Computed values

[DFT-r2SCAN] Nb2W4PtAl (Pm, #6): crystal density = 14.74 g/cm³, average nearest-neighbour interatomic distance = 2.577 Å, a-axis length = 5.043 Å, unit-cell edge length b = 5.062 Å, lattice parameter c = 5.046 Å, β (conventional cell) = 90.44 degrees
[DFT-r2SCAN] RbNaMgCdBi2 (Pmm2, #25): crystal density = 5.386 g/cm³, average nearest-neighbour interatomic distance = 3.188 Å, mean separation ⟨d⟩ between magnesium and its 4 closest neighbors = 3.016 Å, mean separation ⟨d⟩ between cadmium and its 4 closest neighbors = 3.016 Å